Simulation summary

compound	symmetry	theory	result
Ta₆NbCo₆	R3̄m	PBEsol	a-axis lattice constant 4.901 Å; unit cell dimension c 25.96 Å; calculated density 14.13 g/cm³; average nearest-neighbour interatomic distance 2.528 Å; min. internuclear distance 2.397 Å
La2YScO6	P21/c	r2SCAN	a-axis lattice constant 5.777 Å; lattice parameter b 5.960 Å; unit cell dimension c 10.10 Å; calculated density 5.890 g/cm³; average nearest-neighbour interatomic distance 2.186 Å; conventional unit cell angle β 124.6 deg
Ru₂AlSi	P4/mmm	r2SCAN	a-axis lattice constant 2.934 Å; unit cell dimension c 5.909 Å
HfSn₂GeO₈	Immm	r2SCAN	a-axis lattice constant 6.265 Å; lattice parameter b 6.629 Å; unit cell dimension c 6.671 Å; calculated density 7.391 g/cm³; average nearest-neighbour interatomic distance 1.970 Å; min. internuclear distance 1.909 Å